Computed values

[r²SCAN] TaNbCo (Fmmm): bulk modulus B_0 = 223 GPa
[r2SCAN+rVV10] tetragonal Cs4O (I4_1/amd), (112) surface plane: surface energy σ = 0.07 J/m2
[r²SCAN] Sr3Cu2Ge3 (Cmcm): cell volume per atom = 24.6 Å³ per atom
[G0W0@r2SCAN] cubic BMgO3Rb (P2_13): G₀W₀ valence-band complexity factor = 5.6, hole mass m_h at the G_0W_0 level (min. over directions) = 5.68 m_0, G0W0 hole effective mass along the heaviest direction = 5.68 m_0, assured N_v*K* for holes from single-shot GW = 5.6, assured hole density-of-states effective mass (G0W0) = 15.54 m_0